Computed values

Within LDA, NaIn2I3 (Immm, No. 71) is found to have a mean atomic volume of 35.4 Å³/atom.

Ca2SrBr6 (P-62m, No. 189) was studied in WC, where its computed electronic band gap equals 3.74 eV.

Within r2SCAN+D3(BJ)-ATM, Cs2CdCl2Br2 (I4/mmm, No. 139) is found to have a lowest q = 0 optical phonon frequency ν_opt (minus sign if imaginary) of 40.52 1/cm, a mean electronic dielectric constant ε∞ of 2.938, an orientationally averaged refractive index in the long-wavelength limit of 1.714 and an optical anisotropy Δn (ne − no) of 0.005.

ordered Hf0.25Ti0.75N (Pmmm, No. 47) was studied in rSCAN, where its DOS near EF (about ±0.2 eV) equals 0.386 states/eV per atom.

PdNiF6 (R-3, No. 148) (under +0.75% shear between [0001] and [11-20]) was studied in r2SCANh, where its computed electronic band gap equals 2.93 eV.

LiClF (I4/mmm) was studied in B1WC, where its computed Eg^dir equals 2.989 eV.

Within HSE06, MgLiCuZn (F-43m, No. 216) is found to have a bulk modulus K of 49 GPa.

Within r2SCAN, TiZn2Si (P4/mmm, No. 123) (biaxial ε∥ = +2%, (001) plane) (remark: without LO-TO splitting) is found to have a highest phonon wavenumber at q = 0 (without LO–TO splitting) of 308 1/cm.